First-principles data

Compound	Symmetry	Method	Remark	Result
LaAu₁₁Ga intermetallic	C2/m	DFT-r2SCAN	-	unscreened Drude ħω_p 4.44 eV; smallest principal value of unscreened ħω_p 3.79 eV; negative of the ratio of the real to the imaginary part of the permittivity at 633 nm 0.66; total solar absorptance of an opaque surface 33 %; visible light transmission (VLT) through a 10 nm film 32 %; spectral extent of optical hyperbolicity 0.00 eV
Na₂CoGeO₄	Pmn2₁	DFT-HSE06	-	calculated smallest direct gap 3.20 eV
ordered W₀.₇₅Mo₀.₂₅	Cmmm	DFT-r2SCAN	-	interband part of Im ε(ω) at a photon energy of 3 eV 23; interband part of Im ε(ω) at a photon energy of 5 eV 23
Sc₃GaS₂ (scandium gallium sulfide)	Immm	DFT-r2SCAN	-	interband part of Im ε(ω) at a photon energy of 0.5 eV 22; interband part of Im ε(ω) at a photon energy of 0.75 eV 29; interband part of Im ε(ω) at a photon energy of 1 eV 27; interband part of Im ε(ω) at a photon energy of 1.25 eV 22; interband part of Im ε(ω) at a photon energy of 1.5 eV 17; interband part of Im ε(ω) at a photon energy of 2 eV 14
ErScS3	Pnma	DFT-r2SCAN	4f levels left out	calculated smallest direct gap 2.25 eV
Cr₃SeI₄Cl₃	P3m1	r2SCAN+U+rVV10	-	energy above the ground-state hull 41 meV atom⁻¹; mass density 4.50 g cm⁻³; formation enthalpy with spin-orbit coupling -0.857 eV/atom
VNiAs	P-62m	DFT-r2SCAN	-	volume 13.2 A^3/atom
ordered CdTe₀.₇₅Se₀.₂₅	Pmm2	r2SCAN+rVV10 shifted to the HSE06 gap	-	long-wavelength limit of the optical refractive index n_∞ 2.65; electronic dielectric constant 7.01; refractive index at 589 nm 2.90; zero-frequency electronic birefringence Δn(0) 0.006; birefringence at a wavelength of 589 nm 0.042; direct absorption edge (α = 1 μm⁻¹) 1.48 eV
Ba2BePuS5	Cmc21	r2SCAN+rVV10	-	volume 25.3 A^3/atom
Ti₄C₂AsTe	P6̄m2	DFT-r2SCAN	-	DOS(E_F) 0.43 per eV per atom
MnFeB (manganese iron boride)	Cmcm	DFT-r2SCAN	-	electric field gradient (EFG) V_zz at manganese nuclei 1.33 ×10²¹ V/m²; (V_xx − V_yy)/V_zz at the Mn site 0.16; size of the Mn NMR quadrupolar coupling C_Q 10.6 MHz; maximum manganese nuclear quadrupole resonance (NQR) frequency 3.17 MHz; electric field gradient (EFG) V_zz at iron nuclei -0.51 ×10²¹ V/m²; (V_xx − V_yy)/V_zz at the Fe site 0.02
TiTaMo intermetallic	Cmcm	DFT-r2SCAN	-	elastic modulus c11 307 GPa; elastic modulus c12 119 GPa; elastic modulus c13 127 GPa; elastic modulus c22 260 GPa; elastic modulus c23 160 GPa; elastic modulus c33 268 GPa
FePd₆Au₅ intermetallic	Cmmm	DFT-r2SCAN	-	per-atom electron population of the occupied Fe(3d) states 6.3; barycentre of the filled part of the Fe 3d band referenced to the Fermi energy -4.16 eV; per-atom electron population of the occupied Pd(4d) states 9.4; barycentre of the filled part of the Pd 4d band referenced to the Fermi energy -2.33 eV; per-atom electron population of the occupied Au(5d) states 9.7; barycentre of the filled part of the Au 5d band referenced to the Fermi energy -4.12 eV
Rb₂HgFeBr₆ (rubidium mercury iron bromide)	C2/m	r2SCAN+U+rVV10	-	electron effective mass at 9° from the a axis 0.36 m_e; m_e* (9° from c*) 0.43 m_e; conduction-band effective mass along b 0.45 m_e
Ti3Cu3N	Fd-3m	DFT-r2SCAN	-	ħω_p 2.17 eV; r.m.s. Fermi speed 1.66 ×10⁵ m/s; λ × ρ_0 20.5 ×10⁻¹⁶ Ω m²; spin polarization P of the electric current -8 %
Ta₂TeO₈	C2/m	r2SCAN + spin-orbit coupling	-	VB spin splitting 0.00 meV; spin-splitting parameter α of the valence band 0.00 eV Å; conduction-electron spin splitting 0.00 meV; SOC-induced spin-splitting parameter α (conduction band) 0.00 eV Å
NaZn(BH₄)₃	P2₁/c	r2SCAN shifted to the HSE06 gap	-	long-wavelength limit of the optical refractive index n_∞ 1.58; electronic dielectric constant 2.50; refractive index at 589 nm 1.60; zero-frequency electronic birefringence Δn(0) 0.047; birefringence at a wavelength of 589 nm 0.050; V_d 46
Ca₂Cu₄AuGe₃ (calcium copper gold germanide)	P4̄m2	DFT-r2SCAN	-	interband part of Im ε(ω) at a photon energy of 0.5 eV 74; interband part of Im ε(ω) at a photon energy of 0.75 eV 46; interband part of Im ε(ω) at a photon energy of 1 eV 31; interband part of Im ε(ω) at a photon energy of 1.25 eV 25; interband part of Im ε(ω) at a photon energy of 1.5 eV 20; interband part of Im ε(ω) at a photon energy of 2 eV 11
C₈H₁₂O₂	P2₁	r2SCAN+rVV10	-	splitting of the top two valence bands 0.00 eV
ScMo₂ intermetallic	P6₃/mmc	DFT-r2SCAN	-	per-atom electron population of the occupied Sc(3d) states 1.7; barycentre of the filled part of the Sc 3d band referenced to the Fermi energy -1.29 eV; per-atom electron population of the occupied Mo(4d) states 5.3; barycentre of the filled part of the Mo 4d band referenced to the Fermi energy -2.01 eV
Na₄AgCu₃F₁₂ (sodium silver copper fluoride)	Im3̄	r2SCAN+U	-	Ag-4d N(E_F) per eV per Ag atom 0.43; Cu-3d N(E_F) per eV per Cu atom 1.52; F-2p N(E_F) per eV per F atom 0.75
Ni2IrSn	P4/mmm	DFT-r2SCAN	-	optical reflectivity R at 450 nm 60 %; optical reflectivity R at 550 nm 61 %; optical reflectivity R at 633 nm 61 %; optical reflectivity R at 650 nm 61 %
Y3Ag3Al8	Immm	DFT-r2SCAN	-	real part of the relative permittivity at 633 nm -0.45; imaginary permittivity ε″ at 633 nm 28
Cs2Rb4Be2O5	C2/m	DFT-r2SCAN	-	volume 20.3 A^3/atom